We ran DFT (r2SCAN) on Ta2ZnC (P63/mmc) and found that its mass density is 12.82 g/cm^3, its decomposition energy (negative if stable) is 79 meV atom⁻¹, its cohesive energy Ec is 6.70 eV per atom and its density of states at the Fermi energy is 0.23 per eV per atom.